First-principles data

HSE06 run on hexagonal Mo1 S4 Se2 Ta2 (#187), ε_biax = +1.5% in the (0001) plane finished: calculated band-gap energy = 0.00 eV
PET-MAD-S 1.6+D3(BJ) (machine-learned potential) run on monoclinic F3 In2 N3 Sc2 (#5) finished: G_Hill = 51.65 GPa, isotropic Young's modulus in the Voigt–Reuss–Hill (VRH) scheme = 135.3 GPa, Voigt-Reuss-Hill Poisson ratio ν_VRH = 0.310, polycrystalline longitudinal sound velocity = 6.028 km/s, transverse acoustic velocity vT in polycrystalline form = 3.163 km/s, Debye temperature ΘD from the average sound velocity = 442.7 K
rVV10 run on monoclinic C10H8N2S2 (#14), under 2 GPa pressure finished: hole effective mass (harmonic mean over directions) = 1.081 m₀
DD-PBE0 run on C7H7IO4 (P-1) finished: calculated minimum vertical band gap = 4.975 eV
SevenNet-0 (machine-learned potential) run on tetragonal Co1 Mn1 Ti6 (#139), under 1.5 GPa pressure finished: volume per atom = 15.4 Å³/atom
GW (G0W0@PBE) run on PtS (P42/mmc), +0.75% biaxial strain in the (001) plane finished: calculated minimum vertical band gap = 1.266 eV; vs measured: unstrained PtS (tetragonal, B17, P42/mmc): optical gap = 0.8 eV (polycrystal)
PET-OMat-S (machine-learned potential) run on tetragonal Cr2 Mo1 Zn12 (#87) finished: second-order elastic constant C11 = 118.4 GPa, second-order elastic constant C12 = 53.58 GPa, second-order elastic constant C13 = 69.20 GPa, second-order elastic constant C33 = 125.0 GPa, second-order elastic constant C44 = 49.23 GPa
LDA run on rhombohedral Ag1 C1 N1 O1 (#160) finished: mean electronic dielectric constant ε∞ = 3.470, directionally averaged long-wavelength refractive index = 1.863, optical birefringence (extraordinary minus ordinary) = 0.402
HSE06+D3(BJ) run on trigonal S4 Te2 Zr3 (#156) finished: electronic DOS in a window of about ±0.2 eV centered on the Fermi energy = 0.096 states/eV per atom
r2SCAN+D4 run on 87R-SiC (#160), ε_biax = +1.6% in the (0001) plane finished: calculated band-gap energy = 2.28 eV; vs measured: unstrained SiC (phase not stated): band gap = 3.23 eV (one of several polytypes)
PBEsol+U run on tetragonal Mg7 Mn1 O8 (#123) finished: largest single-site spin moment (m_max) = 4.432 μB
PBEsol run on Ti2AlC MAX phase (#194), ε_biax = +4.5% in the (10-10) plane finished: volume per atom = 14.6 Å³/atom
r2SCAN run on trigonal Li7 Pt2 (#162) finished: electronic DOS in a window of about ±0.2 eV centered on the Fermi energy = 0.428 states/eV per atom, second-order elastic constant C11 = 55.58 GPa, second-order elastic constant C12 = 44.49 GPa, second-order elastic constant C13 = 14.62 GPa, second-order elastic constant C33 = 73.23 GPa, second-order elastic constant C44 = 5.22 GPa
PBEsol run on trigonal Hg5 Pb3 Te8 (#156) finished: volume per atom = 38.4 Å³/atom
SevenNet-0 (machine-learned potential) run on chalcopyrite CuTlTe2 (remark: without LO-TO splitting) finished: highest Γ-point phonon frequency = 176 cm-1
PET-OMat-S (machine-learned potential) run on Pb4Zn4Se7Te (P3m1) finished: volume per atom = 31.4 Å³/atom